When RuO4 adsorbed on a full inhibitor layer of HCOOH (bound by HCOOH + OH* → CHO2* + H2O; 4.1 per nm²), less one molecule per cell, on a-SiO2 with a surface OH coverage of 4.1 per nm² (A = 1.45 nm², P = 10 Pa) is calculated with transition-state theory on rev-vdW-DF2//r2SCAN+rVV10 (remark: not checked against measurements; one patch of a glass that a learned potential made; the slab has a lower form; with estimated vibrations), the log10 of the equilibrium fractional coverage by the intact molecule, ignoring reactions (250 °C) is -7.5.